First-principles data

bare tungsten(110), reaction HfCl4 → HfCl3* + Cl* at a full inhibitor layer of bis(dimethylamino)dimethylsilane (bound by SiMe2(NMe2)2 → SiC4H12N* + C2H6N*; 1.3 per nm²), supercell area 1.48 nm², p_gas = 10 Pa
functional: transition-state theory on r2SCAN+rVV10
remark: not checked against measurements; from a constrained structure, not a true saddle; the inhibitors move aside, over an unknown barrier; the product can fall back, so it assumes a further step that takes 1 s; the top may be a constrained point on the way into the layer; with estimated vibrations
log10(r_net / s⁻¹) per site at 150 °C, competing reactions neglected: 0.6
log10(r_net / s⁻¹) per site at 250 °C, competing reactions neglected: -2.1
log10(r_net / s⁻¹) per site at 350 °C, competing reactions neglected: -4.0

amorphous SiO2 with 4.1 OH/nm², reaction O-H* + HfCp(OMe)3 → O-Hf(OMe)3* + CpH (HfCp(OMe)3 = (cyclopentadienyl)trimethoxohafnium), supercell area 1.45 nm², p_gas = 10 Pa
functional: transition-state theory on rev-vdW-DF2//r2SCAN+rVV10
remark: this method missed its lab check on sticking probabilities; one patch of a glass that a learned potential made; the adsorbed and transition states count from slightly different forms of the surface; the reference surface relaxed to a lower form; the slab has a lower form; with estimated vibrations
log10(r_net / s⁻¹) per site at 150 °C, competing reactions neglected: -4.3
log10(r_net / s⁻¹) per site at 250 °C, competing reactions neglected: -4.6
log10(r_net / s⁻¹) per site at 350 °C, competing reactions neglected: -4.7
log10(r_net / s⁻¹) per site at 450 °C, competing reactions neglected: -4.8

bare ruthenium(0001), reaction HfCp(NMe2)3 → C11H22HfN3* + H* (by C-H scission; HfCp(NMe2)3 = (cyclopentadienyl)tris(dimethylamido)hafnium) at a full inhibitor layer of HCOOH (bound by HCOOH → CHO2* + ½ H2; 7.6 per nm²), less one molecule per cell,, supercell area 1.57 nm², p_gas = 10 Pa
functional: transition-state theory on optB88-vdW//r2SCAN+rVV10
remark: not checked against measurements; a product has no bond to the surface, and might desorb; an unconfirmed saddle; assumes that the H is carried off; the inhibitors move aside, over an unknown barrier; with estimated vibrations
log10(r_net / s⁻¹) per site at 150 °C, competing reactions neglected: -3.6
log10(r_net / s⁻¹) per site at 250 °C, competing reactions neglected: -4.3
log10(r_net / s⁻¹) per site at 350 °C, competing reactions neglected: -4.7

amorphous Al2O3 with 7.2 OH/nm², reaction Mo(CO)6 → Mo(CO)5* + CO at a full inhibitor layer of 1,2,4-triazole (bound by triazole + OH* → C2H2N3* + H2O; 2.7 per nm²), less one molecule per cell,, supercell area 1.11 nm², p_gas = 10 Pa
functional: transition-state theory on rev-vdW-DF2//r2SCAN+rVV10
remark: not checked against measurements; one patch of a glass that a learned potential made; the slab has a lower form; with estimated vibrations
log10(r_net / s⁻¹) per site at 150 °C, competing reactions neglected: -10.1
log10(r_net / s⁻¹) per site at 250 °C, competing reactions neglected: -8.2
log10(r_net / s⁻¹) per site at 350 °C, competing reactions neglected: -6.9

bare TiN(100) surface, reaction Hf(NMe2)4 → C8H23HfN4* + H* (by C-H scission, on the surface's metal atoms; Hf(NMe2)4 = tetrakis(dimethylamido)hafnium) at a full inhibitor layer of butanethiol (bound by BuSH → C4H9S* + ½ H2; 5.6 per nm²), supercell area 1.78 nm², p_gas = 10 Pa
functional: transition-state theory on optB88-vdW//r2SCAN+rVV10
remark: not checked against measurements; from a constrained structure, not a true saddle; its electronic state is in doubt; the final products' energy is unknown; the inhibitors move aside, over an unknown barrier; the reference layer relaxed to a lower form; with estimated vibrations
log10(r_net / s⁻¹) per site at 150 °C, competing reactions neglected: -64.9
log10(r_net / s⁻¹) per site at 250 °C, competing reactions neglected: -54.0
log10(r_net / s⁻¹) per site at 350 °C, competing reactions neglected: -46.5

OH/NH-covered β-Si3N4(0001), with 6.0 OH nm⁻² and 6.0 NH nm⁻², reaction O-H* + Hf(NEtMe)4 → O-Hf(NEtMe)3* + HNEtMe (Hf(NEtMe)4 = tetrakis(ethylmethylamido)hafnium), supercell area 1.50 nm², p_gas = 10 Pa
functional: transition-state theory on HSE06-D3(BJ)//r2SCAN+rVV10
remark: r2SCAN+rVV10 missed its lab check on sticking probabilities; an upper limit; no saddle was found; the slab has a lower form
log10(r_net / s⁻¹) per site at 150 °C, competing reactions neglected: 4.1
log10(r_net / s⁻¹) per site at 250 °C, competing reactions neglected: 4.1
log10(r_net / s⁻¹) per site at 350 °C, competing reactions neglected: 4.0
log10(r_net / s⁻¹) per site at 450 °C, competing reactions neglected: 4.0

amorphous HfO2 with 6.7 OH/nm², reaction O-H* + Hf(NMe2)4 → O-Hf(NMe2)3* + HNMe2 (Hf(NMe2)4 = tetrakis(dimethylamido)hafnium) at a full inhibitor layer of acetylacetone (enol) (bound by Hacac + OH* → C5H7O2* + H2O; 3.3 per nm²), less one molecule per cell,, supercell area 1.19 nm², p_gas = 10 Pa
functional: transition-state theory on rev-vdW-DF2//r2SCAN+rVV10
remark: not checked against measurements; a surface atom is drawn up, over an unknown barrier; an unconfirmed saddle; one patch of a glass that a learned potential made; with estimated vibrations
log10(r_net / s⁻¹) per site at 150 °C, competing reactions neglected: -16.2
log10(r_net / s⁻¹) per site at 250 °C, competing reactions neglected: -14.4
log10(r_net / s⁻¹) per site at 350 °C, competing reactions neglected: -13.1

bare Cu(111), reaction Ru(dmbd)(CO)3 → Ru(dmbd)(CO)2* + CO* (Ru(dmbd)(CO)3 = tricarbonyl(2,3-dimethylbutadiene)ruthenium) at a full inhibitor layer of butanethiol (bound by BuSH → C4H9S* + ½ H2; 6.1 per nm²), 1.48 nm² cell, gas at 10 Pa
functional: transition-state theory on r2SCAN+rVV10
remark: not checked against measurements; a surface atom is drawn up, over an unknown barrier; from a constrained structure, not a true saddle; the final products' energy is unknown; with estimated vibrations
log10(r_net / s⁻¹) per site at 150 °C, competing reactions neglected: -58.0
log10(r_net / s⁻¹) per site at 250 °C, competing reactions neglected: -47.6
log10(r_net / s⁻¹) per site at 350 °C, competing reactions neglected: -40.5

amorphous TiO2 with 4.1 OH/nm², reaction O-H* + RuCpEt(CO)2 → O-Ru(C5H5)(CO)2* + C2H6 (RuCpEt(CO)2 = dicarbonyl(cyclopentadienyl)(ethyl)ruthenium), supercell area 1.46 nm², p_gas = 10 Pa
functional: transition-state theory on HSE06-D3(BJ)//r2SCAN+rVV10
remark: r2SCAN+rVV10 missed its lab check on sticking probabilities; one patch of a glass that a learned potential made
log10(r_net / s⁻¹) per site at 150 °C, competing reactions neglected: -0.9
log10(r_net / s⁻¹) per site at 250 °C, competing reactions neglected: -1.0
log10(r_net / s⁻¹) per site at 350 °C, competing reactions neglected: -1.0
log10(r_net / s⁻¹) per site at 450 °C, competing reactions neglected: -1.1